Calculated properties

compound & space group & system & functional & remark & result & experiment \\
\hline
RuCl2(CO)3* + AlH3* -> RuCl(CO)3* + AlH3Cl* on Al/Ru-terminated RuAl (110) & - & - & r2SCAN+rVV10//rev-vdW-DF2 & the same calculation in rev-vdW-DF2 missed its lab check; a much lower path may exist; the path's real top is probably higher; only an estimate, as no saddle converged; the slab's lower magnetic state isn't used & barrier height from the separately adsorbed reactants 2.57 eV & - \\
zinc-blende SiGe & F-43m & Sb on Si's site next to interstitial O, an ordered alloy, charge -1, Cs symmetry, local vibrational mode: the 2nd highest of 8 & RPBE at r2SCAN's lattice & - & harmonic vibrational frequency (64-site supercell, single k-point) 521 1/cm & - \\
rhombohedral BaTiO$_3$ & - & substitutional Au on the Ti site & r2SCAN with HSE06 band edges & - & q$_{max}$ (stable charge states) 1 e; lowest stable charge state -3 e & - \\
H-containing B_Si complex near the SiO$_2$/Si(001) interface (model no. 3) & - & 3.5 Å into the Si from interface 1 & r²SCAN & one site in one model; not checked against measurements & E(products) − E(reactants) for passivation by atom exchange with molecular H$_2$, with ε$_F$ at silicon midgap 0.05 eV & - \\
α-quartz SiO$_2$(0001) with a geminal silanol surface concentration of 9.7 × 10¹⁴ cm⁻² & - & C atom (in C6H20AlN3; bonded to 3 H and N; C-N 1.45 Å) of reacted Al(NMe2)3 (turned into C6H20AlN3 (with H2 from the slab, on O)), coverage 0.70 per nm² & r2SCAN ΔSCF on r2SCAN+rVV10 geometries & its lab check passed, but had no case like this; other products may be lower & C 1s core-level binding energy (CLBE, from the surface's pre-adsorption vacuum level, aligned to one measured peak) 291.18 eV & - \\
N_O with added F near the a-HfO$_2$/a-In$_2$O$_3$ interface & - & 2.3 Å into the amorphous In2O3 from interface 1 & HSE06 & one site in one model; a metastable level; the glass itself may hold the carrier; includes a wider rearrangement of the stack; an unsure charge correction; its depth differs with its charge; this method missed its lab check & (+6/+5) charge transition level above the VBM of amorphous In$_2$O$_3$ 1.50 eV & - \\
clean (001)-oriented monoclinic HfO$_2$ surface & - & surface Hf atom (bonded to 5 O, and to Cl of the adsorbate; 0.8 Å below the adsorbate-free surface's top heavy atom; one of 2 alike) beside intact adsorbed TiCl4, coverage 0.95 per nm² & PBEsol ΔSCF on r2SCAN+rVV10 geometries & its lab check passed, but had no case like this; the surface is metastable, as it has a lower form; at best metastable, as a reacted form is lower; less sure for a transition metal in a compound & E$_B$(Hf 4f7/2) − E$_B$(substrate Hf 4f7/2) -0.04 eV & - \\
Ni$_2$Al$_3$ & P-3m1, trigonal & D513 structure, in tension along [2-1-10], other stresses relaxed & RPBE & - & Cauchy stress at 15% tensile strain 20.3 GPa & - \\
thermal ALD of CuAl on Al/Cu-terminated η2-CuAl(001) (axes b < c < a) from Cu(hfac)2, then AlH(CH3)2 & - & doses: 10 Pa for 2 s then 100 Pa for 10 s, with 5 s purges, hfac: hexafluoroacetylacetonate & a mean-field microkinetic model on optB88-vdW//rev-vdW-DF2 (worse than guessing on published processes) & this model missed its lab check; the precursor already loosens a ligand as it lands; the model has no sink for the precursor's carbon, so any that stays limits growth; some by-products' volatility is assumed; saturation is unsure, as dense layers rebuild the surface; no growth of CuAl, with solid Al2O3 favoured; that may be false, as this functional puts deposition too far uphill; the co-reactant alone keeps depositing its own metal & net areal density of Al atoms added per cycle at 100 °C 0.00 atoms/nm²; net areal density of Cu atoms added per cycle at 100 °C 0.00 atoms/nm²; net areal density of Al atoms added per cycle at 200 °C 0.00 atoms/nm²; net areal density of Cu atoms added per cycle at 200 °C 0.00 atoms/nm² & - \\
oxygen vacancy point defect in non-crystalline In$_2$O$_3$ & - & mean over samples & DD-PBE0 + transition-state theory with r2SCAN prefactors & a learned potential made the glass; not checked against measurements; some of HISS's saddles weren't converged & log10 D$_{eff}$ [cm²/s] (T = 100 °C, E$_F$ = CBM, trapping at q = 0) -17.4; log10 D$_{eff}$ [cm²/s] (T = 200 °C, E$_F$ = CBM, trapping at q = 0) -13.9 & - \\
clean Si(111)-2×2 with adatoms & - & band of the bend of SiH bonded to three Si (2 modes per cell) at the reacting site after the step AsH3(g) → AsH2* + H* (at an adatom and the nearest rest atom (bare Si and bare Si)), 1.5 nm² cell & GGA-PBEsol & not checked against measurements; the product may have lower forms & out-of-plane IR intensity per cell 0.0 km/mol & - \\
the gas-phase protolysis In(OH)Cl2 + H2O → In(OH)2Cl + HCl & - & - & CCSD(T)//ωB97X-D3(BJ) & - & heat of reaction ΔH at 298 K 77.0 kJ/mol & - \\
SiGe (F-43m) at 6.25% O occupancy of the Si site (1.5×10²¹ O atoms per cm³) & - & ordered alloy, periodic array of neutral dopants, at the undoped r2SCAN lattice, site symmetry mm2, no spin-orbit coupling & TASK on r2SCAN geometries & not checked against measurements; the host is distorted throughout the cell; another form is close in energy, and other methods may prefer it; one dopant per cell can't show mixed charge states & number of mobile carriers per dopant in the bands of the host 0.00 & - \\
amorphous In-Ga oxide (In:Ga = 2:1) & - & In atom (bonded to 5 O at 2.05 to 2.31 Å), defect-free, quenched sample 3 & r²SCAN & such values missed their lab check, which had only other elements; a learned potential made the glass & ¹¹⁵In nuclear quadrupole coupling constant (C_Q) 124 MHz; electric field gradient asymmetry parameter 0.82 & - \\
gaseous Cu(acac)(PH3) & - & name: (acetylacetonato)(phosphine)copper & binary-encounter-Bethe (BEB) theory on Hartree-Fock orbitals with an ωB97M-V threshold & not checked against measurements; its ionization threshold is unsure & total ionization cross section at an incident electron energy of 8 eV 0.0242 Å² & - \\
ZnTe & F-43m & Cu on Zn's site, net spin 1 μB at charge 0 and 0 μB at charge -1 & HISS & this method missed its lab check & transition level ε(0/−) measured from the VBM 0.20 eV; transition level ε(0/−) measured down from the CBM 2.43 eV & ZnTe (F-43m): defect level above the valence band 148 meV, or 0.148 eV (for Cu, acceptor) \\
isolated Ta adatom on Co(0001) under 3% biaxial tensile strain & - & - & RPBE & - & closest Co separation at the diffusion saddle point (lowest-barrier hop) 2.26 Å; transition-state height above the clean surface's topmost atom, for the lowest-barrier hop 1.70 Å; atoms-in-molecules (AIM) charge at the saddle point of the minimum-barrier hop 0.65 e; adatom local spin magnetic moment, magnitude, by Hirshfeld analysis at the saddle of the minimum-barrier hop 0.88 μ_B & - \\
(0001)-oriented α-Al$_2$O$_3$ with a hydroxylated surface (15.3 bridging OH sites/nm²) & - & band of the bend of OH bonded to two Al (the highest in wavenumber of 3 such; one mode per cell) at the reacting site after the step O-H* + O-Hf(OH)3* → (O)2Hf(OH)2* + H2O (earlier: HfCl4 binds at O-H and loses Cl as HCl, then H2O replaces the grafted group's Cl with OH, releasing HCl (three times)), 1.4 nm² cell & r2SCAN+rVV10 & not checked against measurements; the product may have lower forms & out-of-plane IR intensity per cell 29 km/mol & - \\
PtAl$_2$ & Fm-3m, cubic & F interstitial, under 1 bar of F2, if no compound forms & RPBE on rescaled r2SCAN geometries & not checked against measurements; the lowest interstitial has a host atom off its site, which may take a high barrier to reach; in the undisturbed crystal it would dissolve less, bind to vacancies more strongly and perhaps move faster; beyond the dilute limit, so only a formal value & log₁₀ solubility of F (F/host atomic ratio) at 100 °C 21.5; log₁₀ solubility of F (F/host atomic ratio) at 400 °C 10.5; log₁₀ solubility of F (F/host atomic ratio) at 800 °C 5.5 & - \\
SiO2 on Si3N4 & - & N atom (bonded to 3 Si at 1.71 to 1.75 Å; 2.8 Å from the defect's centre; 6.4 Å into the amorphous Si3N4 from the other interface) at an N vacancy (charge +1; 6.2 Å into the amorphous Si3N4 from the interface) in a stack & HSE06 ΔSCF & atoms' shifts narrowly missed their lab check; one small model of the interface & N 1s chemical shift relative to the same atom in the absence of the defect 0.32 eV & - \\
unsupported w-GaN(0001) film (P6_3mc, 3 cation layers) & - & 2×2 cell, with 3 × (OH⁻ added on the positive face and H⁺ added on the negative face) per 35 Å² cell & r2SCAN+rVV10 & not checked against measurements & mean cation–O bond length for 3-coordinate O on the positively polarized surface 1.98 Å; avg. Bader charge of O (CN = 3, +P surface) -1.31 e & - \\
gas-phase silylation MoO2(acac)2 + SiHCl3 → MoO2(SiCl3)(acac) + Hacac & - & Hacac: acetylacetone (enol), acac: acetylacetonate & PBE0-D3(BJ)//ωB97X-D3(BJ) & not checked against measurements; a species has a lower, rearranged form & heat of reaction ΔH at 298 K 65.2 kJ/mol & - \\
bare tetragonal SrTiO3(001), TiO2-ended & - & etch step PF3(g) → F (on 1 Ti) + PF2 (on 1 O and 1 Ti) (PF3 breaking its P-F bond), 1.21 nm² cell & r2SCAN+rVV10 & not checked against measurements & initial-state adsorption energy E$_{ads}$ (negative values indicate binding) -0.65 eV; energy change from the separated reactants to the product -2.17 eV & - \\
hydroxylated (0001) surface of wurtzite ZnO with 5.6 bridging OH groups per nm² & - & surface Zn atom (bonded to 3 O, and to N of the adsorbate; 1.2 Å below the adsorbate-free surface's top heavy atom; one of 2 alike) beside the adsorbed product of the step O-H* + Hf(NMe2)4 → O-Hf(NMe2)3* + HNMe2, coverage 0.92 per nm² & HSE06 ΔSCF on r2SCAN+rVV10 geometries & its lab check passed, but had no case like this; the slab has an unscreened polarization field; the slab's own field lowers the top's lines by roughly 0.2 eV against the substrate's; its calibration, in a metal, may not carry over; the product may have lower forms & Zn 2p3/2 core-level binding energy (CLBE, from the surface's pre-adsorption vacuum level, aligned to one measured peak) 1024.17 eV & - \\
C on O's site with added H near the interface of amorphous SiO2 on amorphous InGaZnO4 (model 2) & - & 3.4 Å into the amorphous InGaZnO4 from interface 2 & HSE06 & one site in one model; one charge is only metastable; the glass itself may hold the carrier; includes a wider rearrangement of the stack; this method missed its lab check & (+1/0) charge transition level above the VBM of amorphous InGaZnO$_4$ 2.72 eV & - \\
amorphous In-Ga-Zn-O (In:Ga:Zn = 1:1:2) & - & O atom (bonded to 2 In and 2 Zn; 2.77 Å from the defect) at an O vacancy (charge +2; the missing O was bonded to 2 In, 1 Ga and 1 Zn; nearest metals In at 2.3 Å, Zn at 2.5 Å, Ga at 2.8 Å, In at 2.8 Å and Ga at 3.0 Å) & r²SCAN & not checked against measurements; a learned potential made the glass; without the cell's charged background, about 0.2 eV higher per unit of positive charge; with the core hole its sign may differ & O 1s binding energy shift without final-state effects, relative to the O average in the defect-free film 0.01 eV; O 1s BE shift (initial state only, same atom, defective minus pristine) 0.20 eV & - \\
NH$_3$-promoted aqueous-phase hydrolysis of the Ge-Si linkage in the GeH(OH)$_2$-SiH$_3$ cluster representing SiGe & - & 3 further explicit waters, etchant at 1 mol/L, associative path & ωB97M-V/C-PCM//B3LYP-D4 & this method missed its lab check & ΔG(separated reactants → reactant complex) at 25 °C 15.1 kJ/mol; free energy of intermediate 1 (adduct) at 25 °C with respect to the separated reactants 49.8 kJ/mol; Gibbs free energy change ΔG on going from the separated reactants to the second TS (Ge–Si scission) at 25 °C 116.2 kJ/mol; free energy of intermediate 2, with the bond cleaved and a new group on the centre, relative to the isolated reactants at 25 °C 106.7 kJ/mol; free energy of the third activated complex (H transfer) relative to the sum of the individual reactant free energies at 25 °C 119.1 kJ/mol; free energy of the product complex with respect to the isolated reactants at 25 °C -8.1 kJ/mol & - \\
shorted metal-ferroelectric-metal structure of Pca2_1 HfO$_2$(001) with W(110) as top and bottom electrodes & - & 8 cation planes thick, bcc W strained to fit the film, abrupt single-domain model, polarization counted from cubic fluorite, with 1 O added for each outermost cation at its top interface, at the top electrode & r2SCAN+rVV10 & this method missed its lab check; includes any change in the interface's bonding & electron barrier change ΔΦ$_n$ upon polarization switching (away from the electrode minus toward it) 0.37 eV; effective charge-screening length l$_{eff}$ 0.029 Å & - \\
bare Cu(111) & - & O atom (bonded to 3 Cu of the surface; one of 2 alike) of the adsorbed product of the step O2 → O* + O* (O2 dissociates at its O-O bond), coverage 1.14 per nm² & r2SCAN on r2SCAN+rVV10 geometries & the product may have lower forms & Bader atomic charge q(O) in the electronic ground state -0.99 e; net Bader charge of the core-ionized oxygen atom, core-hole charge included -0.72 e; Bader electrons gained by the adsorbate upon core-hole creation (overestimates the charge transfer) 0.72 & - \\
rutile TiO$_2$ & - & substitutional Pd on the Ti site, charge +2, spin 1, about Cs symmetry, nucleus: O with 1 Pd at 1.95 Å and 2 Ti at 1.95 to 1.97 Å, 2.97 Å from the atom with the most spin, mean of 2 alike & PBEsol on HSE06 geometries & a lower, rearranged state exists & isotropic ¹⁷O hyperfine constant A$_{iso}$ -0.26 MHz; uniaxial hyperfine constant b of the oxygen-17 nucleus (A∥ = a + 2b) 3.48 MHz; e²qQ/h for ¹⁷O -5.58 MHz; integrated spin magnetization in the atom's Voronoi volume 0.061 electrons & - \\
AlI(ads) → Al(ads) + I(ads) on CoAl(110) (Al/Co termination) with 6.6 O nm⁻² preadsorbed & - & 0.91 nm² cell & rev-vdW-DF2 & this method missed its lab check on clean surfaces' barriers; the clean surface's value is doubtful & E$_{TS}$(covered) − E$_{TS}$(clean), both relative to the gas phase -0.29 eV & - \\
B-doped 3C-SiC (F-43m, 7.6×10²⁰ cm⁻³, 1.56% of Si sites substituted) & - & periodic array of neutral dopants, at the undoped r2SCAN lattice, no spin-orbit coupling & r²SCAN & not checked against measurements & ΔE$_{VBM}$ (doped minus undoped, host cores aligned) 0.098 eV; Bloch spectral weight of the VB edge 94 %; B share of the VB edge 1.2 %; CBM energy of the doped crystal relative to the pristine CBM, after alignment at the host cores 0.065 eV; spectral weight retained by the conduction band edge 100 %; B character at the bottom of the conduction band 0.2 % & - \\